DFT results

DFT-PBEsol run on indium mononitride, uniaxial strain ε = -1.6% along [11-20] finished: E(ε) − E(0) = 1.985 meV atom⁻¹, tension-positive uniaxial stress = -2.452 GPa
DFT-HSE06 run on Fe1 Ti4 (#87), 3 GPa finished: calculated band gap Eg = 0.00 eV
DFT-r2SCAN run on Cd4 S5 Sn1 (#139) (remark: without LO-TO splitting) finished: highest optical phonon frequency at Γ = 268 1/cm
DFT (LDA) run on K1 O4 Rb2 Tc1 (#82) (remark: doubtful) finished: relative permittivity εr (electronic contribution, averaged over directions) = 3.489, long-wavelength index of refraction (isotropic average) = 1.868
PET-OMat-S (machine-learned potential) run on AgIr7 (P4/mmm), -1.5% biaxial strain in the (110) plane finished: E(ε) − E(0) = 9.861 meV atom⁻¹, mean in-plane stress σ∥ (positive = tensile) = -7.333 GPa
AM05 run on In3 Ru6 Ta1 Zr2 (#65) (remark: doubtful: it includes the strain energy of another functional's geometry) finished: formation enthalpy = -0.32 eV atom⁻¹
DFT-HSE06 run on magnesium boronitride (#123), +2.4% [110] uniaxial strain, lateral dimensions fixed finished: calculated band gap Eg = 1.18 eV
BLYP run on Cd1 Mg1 S2 Se2 Zn2 (#5) finished: electron effective mass m* = 0.14 m0
DFT-PBEsol run on VAu (Cmmm) finished: atomic volume = 15.0 Å³ per atom
TASK run on Ba1 Cd2 La4 O10 Sr1 (#97), in the unit cell of BaSrLa4Zn2O10 finished: calculated band gap Eg = 4.00 eV
DFT (LDA) run on Li2Ba2ZrSeS4 (C2/m) (remark: doubtful: it includes the strain energy of another functional's geometry) finished: formation enthalpy = -1.82 eV atom⁻¹
MACE-MPA-0 (machine-learned potential) run on Ge7 Pb1 Y4 (#8) finished: G_VRH = 29.90 GPa, Young's modulus E in the Hill approximation = 76.43 GPa, largest normal-mode wavenumber at the simulation cell's Brillouin-zone center = 197.6 1/cm, energy of mixing ΔE_mix (reference states: YGe2 and YPb2, both in space group Cmcm) = 68.74 meV atom⁻¹, Poisson's ratio νH in the Hill approximation = 0.278, longitudinal wave speed cL in a polycrystal = 3.872 km s⁻¹